Relaxed structures from a DFT study of Sn substituting for Al at the Σ3 (112)[1-10] symmetric tilt grain boundary in CsCl-type RhAl

They can include metastable forms and reference structures, such as a clean host or a free molecule. Learned potentials proposed many of the starting structures, and made any amorphous part.

A periodic cell (Al95Rh96Sn), relaxed in r2SCAN with the first 24 atoms held:
192
Lattice="8.4246 5.159 0 -8.4246 5.159 0 0 0 29.5467" pbc="T T T"
Rh -2.107 2.631 0
Rh 2.106 2.631 0
Al -6.319 5.204 0
Al -2.106 5.204 0
Al 2.106 5.204 0
Al 6.318 5.204 0
Rh -2.106 7.79 0
Rh 2.106 7.79 0
Al 0 1.769 1.339
Al -4.212 6.928 1.339
Al 0 6.928 1.339
Al 4.212 6.928 1.339
Rh -4.213 4.329 1.374
Rh 0 4.329 1.374
Rh 4.213 4.329 1.374
Rh 0 9.488 1.374
Al 0 1.769 28.207
Rh -4.213 4.329 28.173
Rh 0 4.329 28.173
Rh 4.213 4.329 28.173
Al -4.212 6.928 28.207
Al 0 6.928 28.207
Al 4.212 6.928 28.207
Rh 0 9.488 28.173
Al -2.106 3.46 2.477
Al 2.107 3.46 2.477
Rh -6.318 6.053 2.506
Rh -2.106 6.053 2.506
Rh 2.106 6.053 2.506
Rh 6.319 6.053 2.506
Al -2.106 8.619 2.477
Al 2.106 8.619 2.477
Al 0.001 0.017 3.722
Al -4.212 5.176 3.722
Al 0.001 5.176 3.722
Al 4.213 5.176 3.722
Rh -4.212 2.59 3.77
Rh 0 2.59 3.77
Rh 4.212 2.59 3.77
Rh 0 7.749 3.77
Al -2.105 1.725 4.937
Al 2.107 1.725 4.937
Rh -6.317 4.309 4.947
Rh -2.105 4.309 4.946
Rh 2.107 4.309 4.946
Rh 6.319 4.309 4.946
Al -2.105 6.884 4.936
Al 2.107 6.884 4.937
Rh 0.002 0.859 6.166
Al -4.211 3.446 6.165
Al 0.001 3.446 6.165
Al 4.213 3.445 6.164
Rh -4.211 6.018 6.166
Rh 0.001 6.018 6.166
Rh 4.213 6.018 6.166
Al 0.002 8.604 6.164
Rh -2.104 2.579 7.374
Rh 2.108 2.579 7.374
Al -6.316 5.158 7.374
Al -2.104 5.157 7.375
Al 2.107 5.158 7.375
Al 6.32 5.158 7.372
Rh -2.104 7.736 7.373
Rh 2.108 7.737 7.374
Al 0.003 1.712 8.585
Rh -4.21 4.298 8.584
Rh 0.002 4.298 8.584
Rh 4.214 4.297 8.582
Al -4.21 6.869 8.584
Al 0.003 6.869 8.584
Al 4.214 6.871 8.585
Rh 0.003 9.456 8.582
Al -2.103 3.434 9.813
Al 2.11 3.433 9.814
Rh -6.314 6.007 9.803
Rh -2.103 6.006 9.804
Rh 2.108 6.007 9.803
Rh 6.322 6.008 9.798
Al -2.103 8.587 9.802
Al 2.109 8.592 9.814
Rh 0.006 2.573 10.979
Al -4.207 5.141 11.033
Al 0.003 5.141 11.033
Al 4.211 5.141 11.022
Rh -4.209 7.723 10.98
Rh 0.005 7.723 10.98
Rh 4.215 7.732 10.979
Al 0.008 10.3 11.022
Rh 6.322 4.248 12.215
Rh -6.309 4.262 12.247
Rh -2.102 4.266 12.247
Rh 2.105 4.262 12.247
Al -2.101 1.719 12.25
Al 2.121 1.701 12.274
Al -2.101 6.848 12.28
Al 2.101 6.86 12.274
Rh 0.032 0.842 13.355
Al -4.213 3.392 13.426
Al 0.01 3.392 13.426
Al 4.193 3.365 13.412
Rh -4.21 5.981 13.392
Rh 0.009 5.981 13.392
Rh 4.192 6.001 13.356
Al 0.029 8.524 13.411
Rh 2.124 2.541 14.773
Rh -2.098 2.602 14.774
Al -6.318 5.12 14.773
Al -2.099 5.117 14.773
Al 2.12 5.12 14.773
Sn 6.326 5.119 14.773
Rh -2.098 7.638 14.773
Rh 2.103 7.7 14.774
Al -4.213 3.394 16.121
Al 0.01 3.394 16.121
Al 4.193 3.366 16.135
Al 0.029 8.525 16.136
Rh 0.031 0.843 16.192
Rh -4.21 5.983 16.155
Rh 0.008 5.983 16.155
Rh 4.191 6.002 16.191
Al -2.102 1.719 17.297
Al 2.121 1.702 17.273
Rh 6.322 4.249 17.332
Rh -6.309 4.263 17.3
Rh -2.102 4.267 17.3
Rh 2.105 4.263 17.299
Al -2.101 6.849 17.266
Al 2.101 6.861 17.273
Al -4.207 5.142 18.513
Al 0.002 5.143 18.513
Al 4.211 5.142 18.524
Al 0.008 10.301 18.525
Rh 0.006 2.574 18.568
Rh -4.209 7.724 18.567
Rh 0.005 7.724 18.567
Rh 4.215 7.733 18.568
Al -2.103 3.435 19.734
Al 2.11 3.434 19.733
Rh -6.314 6.008 19.744
Rh -2.103 6.007 19.743
Rh 2.108 6.008 19.744
Rh 6.322 6.009 19.749
Al -2.103 8.588 19.745
Al 2.109 8.593 19.733
Al 0.003 1.713 20.962
Rh -4.209 4.299 20.963
Rh 0.002 4.299 20.963
Rh 4.214 4.298 20.965
Al -4.21 6.87 20.963
Al 0.003 6.87 20.963
Al 4.214 6.872 20.962
Rh 0.003 9.457 20.965
Rh -2.104 2.58 22.173
Rh 2.108 2.579 22.172
Al -6.315 5.159 22.172
Al -2.104 5.158 22.172
Al 2.108 5.159 22.172
Al 6.321 5.159 22.174
Rh -2.104 7.737 22.174
Rh 2.108 7.739 22.172
Rh 0.002 0.86 23.381
Al -4.211 3.446 23.381
Al 0.001 3.446 23.381
Al 4.213 3.446 23.383
Rh -4.21 6.019 23.38
Rh 0.002 6.018 23.38
Rh 4.214 6.019 23.381
Al 0.002 8.605 23.383
Al -2.105 1.726 24.61
Al 2.107 1.726 24.61
Rh -6.317 4.31 24.6
Rh -2.105 4.31 24.6
Rh 2.107 4.31 24.6
Rh 6.32 4.31 24.601
Al -2.105 6.884 24.61
Al 2.107 6.885 24.61
Al 0.001 0.017 25.825
Rh -4.212 2.591 25.776
Rh 0 2.591 25.776
Rh 4.213 2.591 25.777
Al -4.211 5.176 25.825
Al 0.001 5.176 25.825
Al 4.213 5.176 25.825
Rh 0 7.75 25.777
Rh -6.318 6.054 27.04
Rh -2.106 6.053 27.04
Rh 2.106 6.054 27.04
Rh 6.319 6.054 27.04
Al -2.106 3.46 27.07
Al 2.107 3.46 27.07
Al -2.106 8.619 27.07
Al 2.106 8.619 27.07

A periodic cell (Al95Rh96Sn), relaxed in r2SCAN with the first 24 atoms held:
192
Lattice="8.4246 5.159 0 -8.4246 5.159 0 0 0 29.5467" pbc="T T T"
Rh -2.107 2.631 0
Rh 2.106 2.631 0
Al -6.319 5.204 0
Al -2.106 5.204 0
Al 2.106 5.204 0
Al 6.318 5.204 0
Rh -2.106 7.79 0
Rh 2.106 7.79 0
Al 0 1.769 1.339
Al -4.212 6.928 1.339
Al 0 6.928 1.339
Al 4.212 6.928 1.339
Rh -4.213 4.329 1.374
Rh 0 4.329 1.374
Rh 4.213 4.329 1.374
Rh 0 9.488 1.374
Al 0 1.769 28.207
Rh -4.213 4.329 28.173
Rh 0 4.329 28.173
Rh 4.213 4.329 28.173
Al -4.212 6.928 28.207
Al 0 6.928 28.207
Al 4.212 6.928 28.207
Rh 0 9.488 28.173
Al -2.106 3.46 2.477
Al 2.107 3.46 2.477
Rh -6.318 6.054 2.506
Rh -2.106 6.054 2.506
Rh 2.107 6.054 2.506
Rh 6.319 6.054 2.506
Al -2.106 8.619 2.477
Al 2.107 8.619 2.477
Al 0.001 0.018 3.722
Al -4.211 5.177 3.722
Al 0.001 5.177 3.722
Al 4.213 5.177 3.722
Rh -4.212 2.591 3.77
Rh 0.001 2.591 3.77
Rh 4.213 2.591 3.77
Rh 0.001 7.75 3.77
Al -2.105 1.727 4.937
Al 2.107 1.727 4.936
Rh -6.317 4.311 4.946
Rh -2.105 4.311 4.946
Rh 2.107 4.311 4.947
Rh 6.32 4.311 4.947
Al -2.105 6.886 4.937
Al 2.108 6.885 4.937
Rh 0.002 0.861 6.167
Al -4.21 3.447 6.164
Al 0.002 3.447 6.165
Al 4.214 3.447 6.164
Rh -4.21 6.019 6.166
Rh 0.002 6.02 6.167
Rh 4.215 6.019 6.167
Al 0.003 8.606 6.165
Rh -2.103 2.581 7.374
Rh 2.109 2.58 7.374
Al -6.315 5.159 7.373
Al -2.103 5.159 7.373
Al 2.108 5.16 7.375
Al 6.322 5.16 7.375
Rh -2.103 7.739 7.374
Rh 2.109 7.74 7.374
Al 0.004 1.715 8.586
Rh -4.209 4.3 8.582
Rh 0.003 4.3 8.585
Rh 4.216 4.301 8.582
Al -4.208 6.872 8.58
Al 0.004 6.874 8.586
Al 4.216 6.874 8.584
Rh 0.005 9.459 8.585
Al -2.101 3.434 9.815
Al 2.107 3.435 9.809
Rh -6.315 6.007 9.803
Rh -2.101 6.008 9.803
Rh 2.108 6.012 9.802
Rh 6.326 6.012 9.801
Al -2.097 8.594 9.809
Al 2.11 8.593 9.814
Rh -4.207 2.575 10.98
Rh 0.004 2.569 10.986
Al -4.207 5.136 11.02
Al -0.001 5.145 11.032
Al 4.217 5.164 11.01
Rh -4.207 7.725 10.966
Rh 0.007 7.728 10.986
Al 0.012 10.305 11.032
Rh 2.081 4.274 12.234
Rh 6.355 4.274 12.233
Al -2.093 1.704 12.282
Al 2.089 1.676 12.271
Rh -6.317 4.257 12.25
Rh -2.096 4.257 12.251
Al -2.076 6.835 12.271
Al 2.106 6.863 12.282
Rh 0.009 0.833 13.397
Al -4.206 3.386 13.431
Al -0.006 3.391 13.434
Rh -4.205 5.926 13.377
Rh 0.006 5.992 13.397
Rh 4.219 6.03 13.371
Al 0.019 8.55 13.434
Sn 4.219 3.387 13.527
Rh -2.098 2.535 14.78
Rh 2.05 2.519 14.817
Al -6.314 5.108 14.778
Al -2.093 5.108 14.778
Al 2.071 5.141 14.805
Al 6.371 5.141 14.804
Rh -2.032 7.678 14.817
Rh 2.115 7.694 14.78
Al -4.206 3.384 16.116
Al -0.01 3.393 16.129
Rh 4.219 5.973 16.15
Al 0.023 8.552 16.129
Rh 0.011 0.831 16.166
Al 4.218 3.383 16.24
Rh -4.205 5.995 16.166
Rh 0.003 5.989 16.165
Al -2.103 1.697 17.265
Al 2.11 1.693 17.282
Rh -6.308 4.261 17.295
Rh -2.106 4.261 17.295
Rh 2.103 4.264 17.306
Rh 6.334 4.264 17.305
Al -2.098 6.853 17.281
Al 2.115 6.856 17.265
Al -4.207 5.139 18.513
Al 0 5.142 18.517
Al 4.217 5.149 18.519
Al 0.01 10.301 18.517
Rh 0.003 2.569 18.565
Rh -4.207 7.723 18.59
Rh 0.008 7.728 18.565
Rh 4.218 7.727 18.559
Al -2.103 3.432 19.73
Al 2.106 3.433 19.738
Rh -6.313 6.005 19.745
Rh -2.102 6.005 19.745
Rh 2.11 6.007 19.741
Rh 6.323 6.007 19.741
Al -2.096 8.592 19.738
Al 2.112 8.591 19.73
Al 0.003 1.712 20.96
Rh -4.209 4.297 20.962
Rh 0.003 4.298 20.963
Rh 4.216 4.298 20.965
Al -4.208 6.867 20.974
Al 0.004 6.871 20.96
Al 4.216 6.87 20.959
Rh 0.005 9.457 20.963
Rh -2.103 2.578 22.17
Rh 2.108 2.578 22.173
Al -6.315 5.157 22.173
Al -2.103 5.157 22.173
Al 2.109 5.158 22.171
Al 6.322 5.158 22.171
Rh -2.102 7.737 22.173
Rh 2.11 7.737 22.17
Rh 0.002 0.859 23.38
Al -4.21 3.445 23.381
Al 0.002 3.446 23.381
Al 4.215 3.446 23.382
Rh -4.21 6.017 23.383
Rh 0.003 6.018 23.38
Rh 4.215 6.018 23.38
Al 0.003 8.605 23.381
Al -2.105 1.725 24.609
Al 2.107 1.725 24.61
Rh -6.317 4.309 24.6
Rh -2.104 4.309 24.6
Rh 2.108 4.309 24.6
Rh 6.32 4.309 24.6
Al -2.104 6.884 24.61
Al 2.108 6.884 24.609
Al 0.001 0.017 25.824
Rh -4.211 2.59 25.776
Rh 0.001 2.59 25.776
Rh 4.213 2.59 25.777
Al -4.211 5.175 25.826
Al 0.001 5.176 25.825
Al 4.214 5.176 25.824
Rh 0.001 7.749 25.776
Rh -6.318 6.053 27.04
Rh -2.105 6.053 27.04
Rh 2.107 6.053 27.04
Rh 6.319 6.054 27.04
Al -2.106 3.46 27.07
Al 2.107 3.46 27.07
Al -2.106 8.619 27.069
Al 2.107 8.619 27.07

A periodic cell (Al95Rh96Sn), relaxed in r2SCAN with the first 24 atoms held:
192
Lattice="8.4246 5.159 0 -8.4246 5.159 0 0 0 29.5467" pbc="T T T"
Rh -2.107 2.631 0
Rh 2.106 2.631 0
Al -6.319 5.204 0
Al -2.106 5.204 0
Al 2.106 5.204 0
Al 6.318 5.204 0
Rh -2.106 7.79 0
Rh 2.106 7.79 0
Al 0 1.769 1.339
Al -4.212 6.928 1.339
Al 0 6.928 1.339
Al 4.212 6.928 1.339
Rh -4.213 4.329 1.374
Rh 0 4.329 1.374
Rh 4.213 4.329 1.374
Rh 0 9.488 1.374
Al 0 1.769 28.207
Rh -4.213 4.329 28.173
Rh 0 4.329 28.173
Rh 4.213 4.329 28.173
Al -4.212 6.928 28.207
Al 0 6.928 28.207
Al 4.212 6.928 28.207
Rh 0 9.488 28.173
Al -2.106 3.461 2.477
Al 2.107 3.461 2.477
Rh -6.318 6.055 2.507
Rh -2.105 6.055 2.507
Rh 2.107 6.054 2.507
Rh 6.319 6.054 2.507
Al -2.105 8.62 2.478
Al 2.107 8.62 2.477
Al 0.002 0.019 3.723
Al -4.211 5.178 3.722
Al 0.002 5.178 3.722
Al 4.214 5.178 3.723
Rh -4.211 2.592 3.771
Rh 0.001 2.592 3.771
Rh 4.213 2.592 3.771
Rh 0.002 7.751 3.771
Al -2.104 1.728 4.938
Al 2.108 1.729 4.938
Rh -6.316 4.313 4.948
Rh -2.104 4.312 4.946
Rh 2.108 4.313 4.948
Rh 6.321 4.313 4.948
Al -2.104 6.888 4.936
Al 2.109 6.888 4.938
Rh 0.003 0.863 6.169
Al -4.209 3.449 6.165
Al 0.003 3.449 6.165
Al 4.215 3.451 6.166
Rh -4.21 6.022 6.167
Rh 0.004 6.022 6.167
Rh 4.215 6.022 6.169
Al 0.004 8.61 6.166
Rh -2.102 2.583 7.378
Rh 2.109 2.584 7.377
Al -6.314 5.164 7.376
Al -2.102 5.16 7.366
Al 2.11 5.164 7.376
Al 6.322 5.165 7.376
Rh -2.102 7.743 7.373
Rh 2.112 7.743 7.377
Al 0.004 1.718 8.589
Rh -4.207 4.303 8.586
Rh 0.005 4.303 8.586
Rh 4.215 4.306 8.586
Al -4.212 6.877 8.583
Al 0.01 6.877 8.583
Al 4.219 6.877 8.589
Rh 0.007 9.465 8.586
Al -2.1 3.433 9.818
Al 2.105 3.44 9.814
Rh -6.315 6.013 9.808
Rh -2.1 6.003 9.78
Rh 2.115 6.013 9.808
Rh 6.324 6.017 9.81
Al -2.1 8.62 9.793
Al 2.12 8.599 9.814
Rh 0.008 2.57 10.992
Rh 4.193 2.586 10.978
Al -4.235 5.125 11.031
Al 0.036 5.124 11.031
Al -8.414 5.154 11.04
Al 4.214 5.154 11.04
Rh 0.033 7.746 10.978
Rh 4.219 7.729 10.992
Al -2.098 1.702 12.298
Al 2.1 1.704 12.29
Rh -2.099 4.223 12.268
Rh -6.318 4.262 12.259
Rh 2.121 4.262 12.259
Rh 6.326 4.314 12.261
Sn -2.098 6.862 12.32
Al 2.128 6.863 12.29
Rh 0.011 0.838 13.403
Al -4.212 3.384 13.445
Al 0.015 3.385 13.446
Rh -4.268 5.965 13.417
Rh 0.072 5.965 13.416
Rh 4.219 5.997 13.403
Al 4.184 3.42 13.468
Al 0.043 8.578 13.468
Rh -2.096 2.532 14.791
Rh 2.109 2.534 14.79
Al -6.319 5.114 14.796
Al -2.096 5.1 14.83
Al 2.127 5.114 14.796
Al 6.329 5.13 14.794
Rh -2.096 7.719 14.843
Rh 2.124 7.693 14.79
Al -4.205 3.39 16.128
Al 0.008 3.39 16.128
Al 4.216 3.389 16.143
Al 0.012 8.548 16.143
Rh 0.008 0.829 16.161
Rh -4.203 5.99 16.173
Rh 0.007 5.99 16.173
Rh 4.22 5.988 16.161
Al -2.099 1.698 17.27
Al 2.112 1.699 17.271
Rh -6.311 4.264 17.301
Rh -2.099 4.26 17.306
Rh 2.113 4.263 17.301
Rh 6.326 4.268 17.308
Al -2.099 6.856 17.285
Al 2.115 6.858 17.271
Al -4.206 5.141 18.518
Al 0.006 5.141 18.518
Al 4.218 5.143 18.516
Al 0.007 10.302 18.516
Rh 0.007 2.567 18.563
Rh -4.207 7.728 18.57
Rh 0.008 7.728 18.57
Rh 4.219 7.726 18.563
Al -2.1 3.431 19.735
Al 2.111 3.433 19.733
Rh -6.313 6.007 19.742
Rh -2.101 6.006 19.746
Rh 2.112 6.007 19.742
Rh 6.324 6.008 19.743
Al -2.1 8.592 19.735
Al 2.113 8.592 19.733
Al 0.005 1.712 20.96
Rh -4.208 4.298 20.963
Rh 0.005 4.298 20.963
Rh 4.217 4.299 20.963
Al -4.208 6.871 20.962
Al 0.005 6.871 20.962
Al 4.217 6.871 20.96
Rh 0.005 9.458 20.963
Rh -2.102 2.579 22.171
Rh 2.11 2.579 22.171
Al -6.315 5.158 22.171
Al -2.102 5.158 22.172
Al 2.11 5.158 22.171
Al 6.322 5.158 22.171
Rh -2.102 7.738 22.172
Rh 2.11 7.738 22.171
Rh 0.003 0.86 23.38
Al -4.21 3.446 23.381
Al 0.003 3.446 23.381
Al 4.215 3.446 23.381
Rh -4.209 6.018 23.38
Rh 0.003 6.018 23.38
Rh 4.215 6.018 23.38
Al 0.003 8.605 23.381
Al -2.104 1.725 24.609
Al 2.108 1.725 24.609
Rh -6.316 4.309 24.599
Rh -2.104 4.309 24.599
Rh 2.108 4.309 24.599
Rh 6.321 4.31 24.599
Al -2.104 6.884 24.609
Al 2.108 6.884 24.609
Al 0.002 0.017 25.824
Rh -4.211 2.59 25.776
Rh 0.001 2.591 25.776
Rh 4.213 2.59 25.776
Al -4.211 5.176 25.824
Al 0.002 5.176 25.824
Al 4.214 5.176 25.824
Rh 0.001 7.749 25.776
Rh -6.318 6.054 27.04
Rh -2.105 6.053 27.04
Rh 2.107 6.053 27.04
Rh 6.319 6.053 27.04
Al -2.106 3.46 27.069
Al 2.107 3.46 27.069
Al -2.105 8.619 27.069
Al 2.107 8.619 27.069

A slab (Al95Rh96Sn), relaxed in r2SCAN with the first 24 atoms held:
192
Lattice="8.4246 5.159 0 -8.4246 5.159 0 0 0 41.01" pbc="T T F"
Rh -4.213 4.344 18.525
Rh 0 4.344 18.525
Rh 4.213 4.344 18.525
Rh 0 9.503 18.525
Al 0 1.785 18.557
Al -4.212 6.944 18.557
Al 0 6.944 18.557
Al 4.212 6.944 18.557
Rh -2.107 2.648 19.896
Rh 2.106 2.648 19.896
Al -6.319 5.22 19.896
Al -2.106 5.22 19.896
Al 2.106 5.22 19.896
Al 6.318 5.22 19.896
Rh -2.106 7.807 19.896
Rh 2.106 7.807 19.896
Al 0 1.784 21.236
Al -4.212 6.943 21.236
Al 0 6.943 21.236
Al 4.212 6.943 21.236
Rh -4.213 4.344 21.27
Rh 0 4.344 21.27
Rh 4.213 4.344 21.27
Rh 0 9.503 21.27
Al -4.217 3.423 6.513
Al -0.005 3.423 6.513
Al 4.207 3.423 6.513
Al -0.005 8.582 6.513
Rh -0.005 0.833 6.588
Rh -4.217 5.992 6.588
Rh -0.005 5.992 6.588
Rh 4.207 5.992 6.588
Al -2.112 1.675 7.527
Al 2.1 1.675 7.527
Al -2.112 6.834 7.527
Al 2.1 6.834 7.527
Rh -6.324 4.23 7.653
Rh -2.111 4.23 7.653
Rh 2.101 4.23 7.653
Rh 6.313 4.23 7.653
Rh -0.007 2.568 8.916
Al -4.219 5.153 8.859
Al -0.007 5.153 8.859
Al 4.206 5.153 8.859
Rh -4.219 7.727 8.916
Rh -0.007 7.727 8.916
Rh 4.205 7.727 8.916
Al -0.007 10.312 8.859
Al -2.113 3.44 10.039
Al 2.099 3.44 10.039
Al -2.113 8.599 10.039
Al 2.1 8.599 10.039
Rh -6.325 6.023 10.102
Rh -2.113 6.023 10.102
Rh 2.1 6.023 10.102
Rh 6.312 6.023 10.102
Al -0.006 1.722 11.295
Rh -4.218 4.301 11.305
Rh -0.006 4.301 11.305
Rh 4.206 4.301 11.305
Al -4.218 6.881 11.295
Al -0.006 6.88 11.295
Al 4.207 6.88 11.295
Rh -0.006 9.46 11.305
Rh -2.112 2.599 12.523
Rh 2.101 2.599 12.523
Al -6.323 5.171 12.502
Al -2.111 5.171 12.502
Al 2.101 5.171 12.502
Al 6.313 5.171 12.502
Rh -2.112 7.758 12.523
Rh 2.101 7.758 12.523
Rh -0.004 0.874 13.722
Al -4.216 3.461 13.722
Al -0.004 3.461 13.722
Al 4.208 3.461 13.721
Rh -4.216 6.032 13.722
Rh -0.004 6.032 13.722
Rh 4.208 6.032 13.722
Al -0.004 8.62 13.721
Al -2.109 1.742 14.948
Al 2.103 1.742 14.948
Rh -6.322 4.329 14.946
Rh -2.109 4.329 14.946
Rh 2.103 4.329 14.946
Rh 6.315 4.329 14.946
Al -2.109 6.901 14.948
Al 2.103 6.901 14.948
Rh -4.214 2.606 16.124
Rh -0.002 2.606 16.124
Rh 4.21 2.606 16.124
Rh -0.002 7.765 16.124
Al -0.002 0.033 16.169
Al -4.215 5.192 16.169
Al -0.002 5.192 16.169
Al 4.21 5.191 16.169
Al -2.107 3.476 17.414
Al 2.105 3.476 17.414
Rh -6.32 6.069 17.388
Rh -2.107 6.069 17.388
Rh 2.105 6.069 17.388
Rh 6.317 6.069 17.388
Al -2.107 8.634 17.414
Al 2.105 8.635 17.414
Al -2.107 3.475 22.377
Al 2.106 3.475 22.377
Rh -6.32 6.068 22.406
Rh -2.107 6.069 22.406
Rh 2.105 6.068 22.406
Rh 6.317 6.068 22.406
Al -2.107 8.634 22.378
Al 2.105 8.634 22.377
Al -0.002 0.033 23.624
Al -4.215 5.192 23.625
Al -0.002 5.192 23.625
Al 4.21 5.191 23.624
Rh -4.215 2.607 23.67
Rh -0.002 2.607 23.67
Rh 4.21 2.607 23.671
Rh -0.002 7.766 23.671
Al -2.109 1.741 24.84
Al 2.103 1.741 24.84
Rh -2.109 4.326 24.849
Al -2.109 6.901 24.843
Al 2.103 6.9 24.84
Rh -6.322 4.325 24.851
Rh 2.103 4.325 24.851
Rh 6.315 4.324 24.852
Rh -0.004 0.877 26.07
Al -4.217 3.462 26.073
Al -0.004 3.462 26.073
Al 4.209 3.462 26.075
Rh -4.217 6.037 26.07
Rh -0.004 6.037 26.07
Rh 4.208 6.036 26.07
Al -0.005 8.621 26.076
Rh -2.112 2.594 27.276
Rh 2.101 2.592 27.279
Al -6.325 5.172 27.281
Al -2.112 5.174 27.281
Al 2.102 5.172 27.281
Al 6.313 5.172 27.281
Rh -2.111 7.752 27.286
Rh 2.1 7.751 27.279
Al -0.007 1.727 28.507
Rh -4.219 4.315 28.485
Rh -0.006 4.315 28.486
Rh 4.207 4.314 28.49
Al -4.218 6.886 28.509
Al -0.006 6.886 28.51
Al 4.207 6.886 28.507
Rh -0.008 9.473 28.49
Al -2.113 3.435 29.71
Al 2.101 3.436 29.712
Rh -6.327 6.014 29.7
Rh -2.113 6.015 29.704
Rh 2.101 6.014 29.701
Rh 6.311 6.018 29.698
Al -2.113 8.602 29.735
Al 2.098 8.595 29.712
Rh -0.006 2.579 30.901
Rh 4.204 2.578 30.906
Rh -0.007 7.737 30.907
Rh 4.203 7.737 30.901
Al -4.222 5.152 30.965
Al -0.005 5.152 30.966
Al 4.213 5.154 30.977
Al 8.408 5.154 30.977
Al -2.114 1.697 32.144
Al 2.097 1.706 32.148
Rh -6.33 4.281 32.089
Rh -2.114 4.275 32.09
Rh 2.103 4.28 32.089
Rh 6.31 4.283 32.126
Al -2.113 6.866 32.147
Al 2.1 6.864 32.149
Rh -4.218 5.938 33.345
Rh -0.005 5.937 33.346
Rh 0.005 0.795 33.352
Rh 4.197 5.954 33.352
Al -4.227 3.391 33.466
Al 0.001 3.39 33.466
Al 4.216 3.376 33.478
Al -0.019 8.533 33.479
Rh -2.113 2.569 34.406
Rh 2.109 2.555 34.418
Rh -2.115 7.627 34.446
Rh 2.092 7.715 34.418
Al -6.326 5.139 34.486
Al -2.112 5.112 34.506
Al 2.102 5.14 34.486
Sn 6.314 5.107 34.894
